DFT results

DFT-r2SCAN gives Sb migration by the vacancy mechanism in NbC (Fm-3m) (on Nb's site, paired with a vacancy of Nb) (remark: not checked against measurements) a solute-vacancy binding energy (positive if they attract) of 0.09 eV.
DFT-r2SCAN predicts that an O atom (bonded to 4 In; 3.95 Å from the defect) at interstitial H (charge -1; as H on metal; nearest metals In at 1.9 Å, In at 2.2 Å, Ga at 2.9 Å, Zn at 2.9 Å and In at 3.1 Å) in amorphous oxide with a metal composition of In:Ga:Zn = 10:1:1 (remark: such values missed their lab check; a learned potential made the glass; usually not the lowest form at this charge; the sign means little, as η is near 1) has a quadrupole coupling C_Q of ¹⁷O of 0.98 MHz and a field-gradient asymmetry η of 0.93.
HSE06 on r2SCAN geometries gives an O atom (bonded to 2 Ga and 1 Zn; 3.73 Å from the defect) at an O vacancy (charge +2; the missing O was bonded to 3 Ga; nearest metals Ga at 2.5 Å, Ga at 3.3 Å, Zn at 3.3 Å, Zn at 3.4 Å and Ga at 3.5 Å) in amorphous Ga-Zn-O with Ga:Zn = 2:1 (remark: such values missed their lab check; a learned potential made the glass; includes a lasting rearrangement of the glass) a quadrupole coupling C_Q of ¹⁷O of 6.30 MHz.
HSE06 on r2SCAN geometries predicts that Si diffusing interstitially in niobium diboride (P6/mmm, #191) (remark: not checked against measurements; a hybrid on so coarse a k-mesh is unreliable in a metal) has a migration barrier (within the (001) plane) of 3.61 eV.
HSE06 ΔSCF predicts that a Hf atom (bonded to 5 O at 1.97 to 2.20 Å; 2.0 Å from the defect's centre; 1.8 Å into the monoclinic HfO2 from the interface) at an O vacancy (charge -2; 3.5 Å into the monoclinic HfO2 from the interface) in a stack of monoclinic HfO2(001) on amorphous SiO2 (remark: atoms' shifts narrowly missed their lab check; one small model of the interface; the frozen core made Hf's shifts 21% too large in test molecules) has a core-level Hf 4f binding-energy shift (relative to the same atom without the defect) of -2.33 eV.
PBEsol at r2SCAN's lattice gives Si on Ge's site next to Si on Ge's site in α-quartz GeO2 (P3121) (charge 0, C1 symmetry, local vibrational mode: the 3rd highest of 16) (remark: its lab check passed, but had no case like this; may lie within the host's longitudinal optical band) a harmonic wavenumber of 1003 cm-1.
DD-PBE0 on HSE06 geometries predicts that Cr_{Sn} in rutile tin dioxide (P42/mnm, #136) (charge +2, spin 1, about C2v symmetry, nucleus: Sn with 6 O at 2.05 to 2.16 Å, 3.73 Å from the atom with the most spin, mean of 4 alike) has a net spin on the atom (in its Voronoi cell) of 0.002 electrons.
TASK on r2SCAN geometries predicts that InAlP2 (P-4m2) containing 1.4×10²¹ Zn atoms/cm³ in place of 12.5% of the In atoms (ordered alloy, periodic array of neutral dopants, at the undoped r2SCAN lattice, no spin-orbit coupling) (remark: not checked against measurements) has a band velocity relative to the undoped band's (corrected for the array's band folding, at the Fermi surface) of 0.99, a spectral weight kept by the unfolded band (at the Fermi surface) of 88 %, a share of the band on Zn (at the Fermi surface) of 5.4 % and a share of the band on the replaced atom before doping (at the Fermi surface) of 2.1 %.
transition-state theory on ωB97M-V//r2SCAN+rVV10 predicts that the ligand transfer F* + GaCl3 → Cl* + GaFCl2, which hands Cl to a top In atom (originally bonded to 6 F) on InF3(01-12) surface (1.17 nm² cell) (remark: r2SCAN+rVV10 missed its lab check on barriers; a higher saddle may lie on the way; the products lie above the transition state) has a log10 of the rate constant of crossing the barrier in s⁻¹ (from the adsorbed state, 150 °C) of 2.8, a log10 of the rate constant of crossing the barrier in s⁻¹ (from the adsorbed state, 250 °C) of 4.5 and a log10 of the rate constant of crossing the barrier in s⁻¹ (from the adsorbed state, 350 °C) of 5.7.
r2SCAN ΔSCF on HSE06 geometries predicts that an O atom (bonded to 1 Si at 1.60 Å and 1 Sb at 1.94 Å with an angle of 149°; bonded to the added Sb; 1.9 Å into the amorphous SiO2 from the interface) at a Si dangling bond (backed by two O and one Si) with Sb in place of the Si (charge 0; 1.7 Å into the amorphous SiO2 from the interface) in a stack of SiO2 film on the Si(110) substrate (remark: atoms' shifts narrowly missed their lab check; one small model of the interface) has a core-level O 1s binding-energy shift (relative to the same atom without the defect) of -0.96 eV.
PBEsol + harmonic transition-state theory on rescaled r2SCAN geometries and vibrations predicts that F migration by the interstitial mechanism in HfB2 (P6/mmm) (in the fastest direction, within the (001) plane, under 1 bar of F2, as if the solution stayed dilute and no compound formed) (remark: not checked against measurements) has a log10 of the permeability in atoms/(m s) (100 °C) of -45.6, a log10 of the permeability in atoms/(m s) (400 °C) of -17.2 and a log10 of the permeability in atoms/(m s) (800 °C) of -4.0.
PBEsol on r2SCAN geometries predicts that an extra W atom in amorphous Ru46W28N26 (relaxed from the largest voids, mean over sites) (remark: not checked against measurements; a learned potential made the glass) has a solution energy (against bulk W) of 0.14 eV.